Calculated properties

SiCl₂(CH₃)₂/W(110) adsorption system | rev-vdW-DF2 | shortest interfacial Cl–W bond, adsorbate Cl to surface W: 2.74 Å | length of the longest C-Si bond within the adsorbed species: 1.86 Å | internal Si-Cl bond length of the adsorbate: 2.11 Å
AlMe2Cl adsorbed on bare WC(0001), ending in W, coverage 1.14 per nm², intact | vdW-DF2 (remark: at best metastable, as a reacted form is lower in r2SCAN+rVV10) | closest bonding distance of adsorbate Cl to surface W: 2.67 Å